Calculated properties

DFT-HSE06 predicts that V_N near the interface of SiO$_{2}$ and Si$_{3}$N$_{4}$, with SiO$_{2}$ on top (3.1 Å into the amorphous Si3N4 from interface 1, at a site bonded to 3 Si) (remark: one site in one model; shallow levels aren't counted) has a stable defect charge at E$_{F}$ − E$_{V}$ = 0, with E$_{V}$ that of a-Si$_{3}$N$_{4}$ of 3 e and a stable charge state at the CBM of amorphous Si$_{3}$N$_{4}$ of -4 e.